DFT results

1. Sc3HfCo4 (Pmmm), neutral Sc vacancy (8-fold site), 32-atom cell: r²SCAN mean radial displacement of the defect's first coordination shell (positive outward) 0.098 Å, greatest distance moved by any host atom 0.163 Å
2. (101)-oriented tetragonal Sn1 V2 surface (I4/mmm), d_slab = 6.1 Å: PBEsol density of states within about 0.2 eV of the Fermi energy 1.113 states/eV per atom